Compound	Space group	Functional	Surface energy [J/m²]
Au2TaTi2B4 (0001) surface	P-3m1, #164	r²SCAN	1.0
Ta3B2 (3 1 0) surface	P4/mbm, #127	r²SCAN	3.7